monoclinic Ta₄W₅ in C2/m / EAM (force field) / incompressibility: 247 GPa
rhombohedral CsLaTe₂ in R3m / PET-OMat-S+D3(BJ) (machine-learned potential) / incompressibility: 26 GPa
cubic BaSiSr in F-43m / PET-OMat-S (machine-learned potential) / incompressibility: 23 GPa
tetragonal CaIr₂Ti₂ in I4/mmm / HSE06 hybrid DFT / incompressibility: 140 GPa
tetragonal HfN₃NbTi in I4mm / MACE-MPA-0 (machine-learned potential) / incompressibility: 269 GPa
MgHgZn2Te4 in P3m1 / DFT (PBEsol) / incompressibility: 43 GPa
orthorhombic MoNb₃Ta₂ in Amm2 / PET-OMat-S (machine-learned potential) / incompressibility: 188 GPa
trigonal As₃GaIn₅P₃ in P3m1 / DFT (PBEsol) / incompressibility: 62 GPa
BaCa3Pd in Pm-3m / PET-OMat-S (machine-learned potential) / incompressibility: 23 GPa
tetragonal AuBiOTe in P4/nmm / MACE-MPA-0 (machine-learned potential) / incompressibility: 69 GPa
orthorhombic HRhS₂ in Pmn2₁ / vdW-DF-cx / incompressibility: 40 GPa
tetragonal AlNbRh₂ in P4/mmm / PET-MAD-S 1.6 (machine-learned potential) / incompressibility: 196 GPa
monoclinic FeNiPt₈ in P2/m / PET-OMat-S (machine-learned potential) / incompressibility: 210 GPa
trigonal HfIr₂Sc₂ in P-3m1 / HSE06 hybrid DFT / incompressibility: 144 GPa
NaLiSe in P4/nmm / DFT-LDA / incompressibility: 35 GPa
cubic AuCuSr₂ in Fm-3m / DFT (PBEsol) / incompressibility: 40 GPa
orthorhombic CdCu₂S₂Se₂V in Fmm2 / SevenNet-0 (machine-learned potential) / incompressibility: 59 GPa
pyrite-type MgSe₂ / DFT (PBEsol) / incompressibility: 55 GPa
La3AuIn2 in P4/mmm / HSE06 hybrid DFT / incompressibility: 53 GPa
trigonal AlAs₄Ga₅N₂ in P3m1 / PET-OMat-S (machine-learned potential) / incompressibility: 73 GPa
trigonal AgCaCu₂Zn₂ in P-3m1 / SevenNet-l3i5 (machine-learned potential) / incompressibility: 69 GPa
orthorhombic Al₃Fe₃Pt₂RuTi₃ in Imm2 / PET-OMat-S (machine-learned potential) / incompressibility: 194 GPa
monoclinic BaCu₂Se₂SiTe₂ in C2 / DFT (PBEsol) / incompressibility: 34 GPa
tetragonal Br₅ClCs₂Ir in I4mm / PET-OMat-S (machine-learned potential) / incompressibility: 8 GPa